Computed values

SnPbMgS3 [No. 156]; PBE0; computed smallest direct gap: 1.541 eV